removal of one oxygen atom from an isolated OsO4 molecule to leave OsO3 / ωB97M-V//ωB97X-D3(BJ) (remark: not checked against measurements; unsure, as CCSD(T) disagrees) / bond dissociation energy at 0 K 4.06 eV